Calculated properties

Task: estimate the HSE06 result for a selenium-on-antimony substitution (next to 3 Al and 1 Ga) in Ga6AlAs5Sb2 (space group P1) (1 out of 6).
Answer: calculated largest eigenvalue gap in the neighborhood of the Fermi level 0.551 eV and calculated energy of the lowest unoccupied state relative to the highest occupied state 0.000 eV

Task: estimate the PBEsol result for RuIr5 (space group Cmmm).
Answer: DOS near EF (about ±0.2 eV) 0.858 states/eV per atom

Task: estimate the PBEsol result for a neutral oxygen vacancy (site 3 of 3) in AgInSe2O8 (space group C2/m) (36-atom simulation cell, with respect to the elemental phases).
Answer: defect formation energy 1.2 eV

Task: estimate the HISS result for a sulfur-on-bromine substitution in a sheet of LaBrI2 (1 out of 8).
Answer: calculated energy of the lowest unoccupied state relative to the highest occupied state 2.006 eV, total magnetization of the cell 1 Bohr magnetons and largest single-site spin moment (m_max) 0.741 Bohr magnetons

Task: estimate the HSE06 result for a (010)-oriented ordered Ga1.5Al0.5NAs surface (space group Cm) (7.1 Å thick).
Answer: calculated E_gap 1.4 eV

Task: estimate the PBEsol result for a (110)-oriented Nb5Mo4 surface (space group I4/mmm) (13.6 Å thick).
Answer: DOS near EF (about ±0.2 eV) 0.831 states/eV per atom

Task: estimate the PBEsol result for the (001) surface of MoCo2 (space group Cmcm) (4.1 Å film).
Answer: average nearest-neighbour interatomic distance 2.415 angstrom, slab thickness between the outermost nuclei 2.538 angstrom and shortest nearest-neighbor distance 2.404 angstrom

Task: estimate the PET-OMat-S (machine-learned potential) result for a zinc-on-aluminum substitution in Zr3CuAl3Si2 (space group P31m) (1 out of 9).
Answer: ΔE_sub 0.2 eV

Q: What does r2SCAN give for TiAu4 (space group C2/m)?
A: The a is 9.222 angstrom, the length of lattice vector b is 3.984 angstrom and the c lattice constant is 6.522 angstrom.

Task: estimate the r2SCAN result for Si5Ge3O16 (space group P1).
Answer: ΔEf -2.6 eV atom⁻¹

Task: estimate the GW (G0W0 from PBE) result for a neutral tin vacancy (site 1 of 2) in ordered Mg1.5Zn0.5SnO3 (space group Pm) (24-site supercell) (remark: doubtful).
Answer: calculated largest eigenvalue gap in the neighborhood of the Fermi level 1.610 eV

Task: estimate the optPBE-vdW result for Rh3AlPt23 (space group Imm2).
Answer: DOS near EF (about ±0.4 eV) 1.384 states/eV per atom

Task: estimate the MACE-MPA-0 (machine-learned potential) result for the (010) surface of Y2Ni2Sn (space group Immm) (11.1 Å film).
Answer: γ_surf 1.2 J/m2

Q: What does r2SCAN give for a neutral copper vacancy in a sheet of Cu2MoCl6 (36-site supercell)?
A: The total magnetization of the cell is 7 Bohr magnetons and the largest single-site spin moment (m_max) is 1.918 Bohr magnetons.

Q: What does HSE06 give for the (001) surface of LaPtAl (space group Pnma) (3.9 Å film) (remark: doubtful: it includes the strain energy of another functional's geometry)?
A: The γ_surf is 1.0 J/m2.

Q: What does LDA (VWN) give for a scandium-on-titanium substitution (next to 1 Ge, 6 Ni and 4 Si) in ordered TiNiGe0.25Si0.75 (space group Pm) (doped with 25% scandium)?
A: The DOS near EF (about ±0.4 eV) is 0.651 states/eV per atom.

Task: estimate the EAM (force field) result for the (11-20) surface of CoAl (space group P3m1) (4.0 Å film).
Answer: γ_surf 2.8 J/m2

Q: What does PBEsol give for Mg5PdAg4 (space group P4/mmm)?
A: The volume is 17 Å3/atom.

Task: estimate the WC result for TiVO4 (space group I41md) (remark: doubtful: it includes the strain energy of another functional's geometry).
Answer: ΔEf -2.9 eV atom⁻¹

Q: What does r2SCAN give for InAl2P2As (space group I-4m2) (remark: doubtful)?
A: The CBM effective mass is 0.34 mₑ.

Q: What does PBEsol give for a film, in (11-20) orientation, of TiZnGa (ca. 8 Å thick, outermost gallium exchanged for aluminum)?
A: The average nearest-neighbour interatomic distance is 2.559 angstrom, the thickness excluding van der Waals radii is 6.665 angstrom and the substituent–host nearest-neighbor distance in the film is 2.503 angstrom.

Q: What does r2SCAN give for a tin-on-niobium substitution in L12 NbRh3 (doped with 11.1% tin)?
A: The a is 3.873 angstrom, the average distance from the dopant site to its 12 nearest neighbors is 2.779 angstrom and the lattice volume change on a per-atom basis is 0.507 %.

Q: What does HSE06 give for TaNb2Se3 (space group R32)?
A: The DOS near EF (about ±0.4 eV) is 0.512 states/eV per atom.

Q: What does r2SCAN give for a (110)-oriented Sc4CoNi3 surface (space group P4/mmm) (4.4 Å thick)?
A: The γ_surf is 1.5 J/m2.